RPBE//r²SCAN+rVV10 predicts that the reaction O-Si(OEt)3* + O3 → O-Si(OEt)2(OCHMe-OOOH)* (oxidant's insertion; following O-H* + Si(OEt)4 → O-Si(OEt)3* + EtOH; the grafted Si is bonded to one O of the surface) on OH-terminated α-cristobalite SiO2(101), 4.9 single SiOH/nm² (1.63 nm² cell) (remark: not checked against measurements) has an adsorption energy before reaction (negative if bound) of 0.14 eV and a reaction energy relative to the separated reactants of -1.61 eV.